DFT-r2SCAN gives MgGa₄P₄S (R3m) (remark: doubtful) an electron effective mass of 0.20 m_e.